Computed values

We ran r2SCAN+rVV10 on one Hf atom on free-standing monolayer 1H-WSe2 with two neighbouring empty Se columns (where it lands) (remark: this method missed its lab check) and found that its distance from the sheet's mid-plane is 1.85 Å.